First-principles data

Ge5Se6 (C2/m, #12) was studied in r2SCAN+rVV10, where its G-modulus equals 26 GPa and its E equals 67 GPa.

Co4Zn2GaGe (R-3m, #166) was studied in DFT (r2SCAN), where its calculated band gap equals 0.00 eV.